Sc2Zn [I4/mmm], (100) surface, 8.1 Å film by PBEsol -> density of states within about 0.2 eV of the Fermi level 1.260 states/eV per atom
(0 0 1) Tl2HgBr4 surface [C2/m, #12], 7.4 Å film by LDA (remark: doubtful: it includes the strain energy of another functional's geometry) -> surface energy 0.12 J/m²
Cd5ZnS6 [R3, #146], I atom occupying a S lattice site (I(S)) (site 4 of 4), 1 in 12 by r²SCAN -> lattice constant a 7.196 Å, lattice constant c 20.60 Å, mean distance from the doped site to its 4 nearest neighbours 2.994 Å, change in volume per atom 5.328 %
Ba5Cr5O14 [P-3m1, #164], As atom occupying an O lattice site (As(O)) (2-fold site), 1 in 14 by PBEsol+U+SOC (remark: not the ground state) -> net spin moment of the cell 11 μB, largest spin moment on one atom 2.885 μB, largest orbital moment on one atom, in size 0.048 μB